First-principles data

CH₂CH₂I* on CO-precovered Rh(111), 9.9 CO nm⁻², surface cell area 1.01 nm²; rev-vdW-DF2 (remark: this method missed its lab check on clean surfaces); formation energy w.r.t. CH₄(g) + HI(g) + H₂(g): 1.50 eV
polar o-HfO₂ with 6.25% of the cations replaced by Na and 4.69% of the O sites left vacant as compensation, stress-free, Hf₃₀Na₂O₆₁ SQS supercell, one configuration; r²SCAN+rVV10 (remark: not checked against measurements); a lattice parameter: 5.200 angstrom; lattice constant b: 5.036 angstrom; unit-cell parameter c: 5.084 angstrom
rutile (titanium dioxide), substitutional Au on the Ti site, total magnetic moment 0 μB for q = -1 and 1 μB for q = -2; HISS (remark: depends on the cell's size; a lower state was found; from an extrapolated curve; such barriers missed their lab check, and real ones can be far lower); classical activation energy for electron capture at charge -1, from the CC diagram: 0.00 eV
bilayer of α-In2Se3-type In2Te3 (fourfold side down) on α-In2Se3-type In2Te3 (fourfold side up) sliding from AcBbA BaAcB to AcBbA CbBaC stacking, atomic planes listed from the bottom, A/B/C for anions and a/b/c for cations; optB86b-vdW (remark: not checked against measurements); cell parameter a (kept at the isolated-layer value): 4.336 angstrom
α-cristobalite SiO₂(101) surface with 4.9 single silanol groups per nm², band of the bend of CH bonded to two C and Hf (the 4th highest in wavenumber of 5 such; 2 modes per cell) at the reacting site before the step O-Hf(C5H5)(OH)2* + H2O → O-Hf(OH)3* + CpH (earlier: HfCp(NMe2)3 binds at O-H and loses NMe2 as HNMe2, then H2O replaces the grafted group's NMe2 with OH, releasing HNMe2 (twice)), cell area 1.6 nm²; rev-vdW-DF2 (remark: not checked against measurements); infrared intensity per cell for polarization perpendicular to the surface: 0.9 km/mol
layered hexagonal (held flat) AlN with Ca on 16.7% of the cation sites and Ti on 16.7% of the cation sites, clamped to the wurtzite phase's (0001) plane at -1% biaxial strain, one quasi-random Al32Ca8Ti8N48 cell; r2SCAN meta-GGA (remark: not checked against measurements); a lattice parameter: 3.222 angstrom; unit-cell parameter c: 4.619 angstrom
Al(C₂H₅)₃(ads) → Al(C₂H₅)₂(ads) + C₂H₅(ads) on Al₃Ta(110) (Al termination, Ta precoverage 17.9 nm⁻²), surface cell area 1.4 nm²; r²SCAN+rVV10//rev-vdW-DF2 (remark: the same calculation in rev-vdW-DF2 missed its lab check on clean surfaces' barriers; no saddle, as the path falls straight to the products); peak energy of the proposed reaction pathway with respect to the gaseous reactant: -4.17 eV
the aqueous cleavage of the Si-N bond of SiF3-NHSiH3 (a cluster model of silicon nitride) by OH⁻, no further explicit waters, etchant at 1 mol/L, associative path; ωB97M-V/C-PCM//B3LYP-D4 (remark: this method missed its lab check; with so few waters the barrier may be far off; ωB97M-V's Si-N barriers are far below those from measured etch rates); Δ‡G at 25 °C (greatest increase from the reactants or any preceding local minimum): 121.8 kJ mol⁻¹; log10(k_Eyring/s⁻¹) per bond at 25 °C with 1 mol/L etchant: -8.6
zircon-type ZrSiO₄, substitutional La on the Zr site, charge 0, spin 1/2, about C1 symmetry, nucleus: Zr with 8 O at 2.05 to 2.31 Å, 2.11 Å from the atom with the most spin; PBEsol on HSE06 geometries (remark: the defect's images may have set the spin's place; the isotropic part is numerically unsure by about 3 MHz; the isotropic part lacks core polarization); isotropic component of the ⁹¹Zr hyperfine tensor: 7.80 MHz
Ni(tmeda)Cl2 adsorbed on Al-terminated Ni2Al3(10-11), tmeda: tetramethylethylenediamine; RPBE//rev-vdW-DF2 (remark: the same calculation in rev-vdW-DF2 missed its lab check on binding energies; may be bound too weakly, as this method favours another spin); adsorption free energy in the harmonic approximation at 200 °C and 10 Pa: -1.75 eV; adsorption free energy in the harmonic approximation at 300 °C and 10 Pa: -1.47 eV; adsorption free energy in the harmonic approximation at 400 °C and 10 Pa: -1.20 eV
Au_2 on bare CoSi₂(111) terminated by a Si-Co-Si trilayer, energetically best mounded or standing shape; r²SCAN+rVV10 (remark: the heaped form may be barely stable, or a saddle); shortest Au-Au bond length in the cluster: 2.51 angstrom; shortest distance to a surface Co atom: 2.51 angstrom; overall charge state of the cluster from Bader charge analysis: -0.52 e; m_s of the cluster (Hirshfeld, net): 0.0 μ_B; binding energy of the cluster to the surface, relative to the free cluster in the same frozen geometry (positive if bound): 3.21 eV
reaction Al(C₂H₅)₃* → Al(C₂H₅)₂* + C₂H₅* on the Al termination of θ-CuAl₂(001) precovered by hfac at 2.2 per nm², 1.83 nm² cell, hfac: hexafluoroacetylacetonate; RPBE//rev-vdW-DF2 (remark: the barrier may be too high, as the path starts above the reactants' lowest state; the surface itself rearranges; counts from the reactant's rearranged layer; the top may be too high, as its layer is in a higher form than the reactant's; the search may have missed a lower arrangement of the layer; any barrier to entering the layer is left out; only an estimate, as no saddle converged); transition-state level on the energy profile, with the gas-phase reactant as zero: 0.89 eV